DFT results

* S2Se (P63/mmc, #194): r2SCAN+D3(BJ) energy relative to the R-3m structure 299.8 meV/atom
* CuPt-ordered InGaSb2 (R3m): SevenNet-l3i5 (machine-learned potential) energy relative to the R-3m structure -127.1 meV/atom